Calculated properties

We ran DFT-r2SCAN on Co8Si3Ge (Pm) (remark: doubtful) and found that its average volume per atom is 10.7 A^3/atom. When InGaPAs (#17) is calculated with DFT-PBEsol, the average volume per atom is 24.0 A^3/atom. When VSe$_2$ (vanadium diselenide) (#63) is calculated with rVV10, the average volume per atom is 21.1 A^3/atom. We ran DFT-PBEsol on InGaZnO4 (Cm) and found that its average volume per atom is 11.7 A^3/atom. When Rb$_2$PdO$_2$ (#71) is calculated with r2SCAN+D3(BJ)-ATM, the average volume per atom is 17.6 A^3/atom. When Sn$_2$Ge$_3$Te$_5$ (#8) is calculated with PET-MAD-S 1.6 (machine-learned potential), the average volume per atom is 30.0 A^3/atom. We ran DFT-PBEsol on Ta10AlZn (C2/m) and found that its average volume per atom is 17.2 A^3/atom. We ran DFT-r2SCAN on Cs2CdGeTe4 (I-42m) and found that its average volume per atom is 39.5 A^3/atom.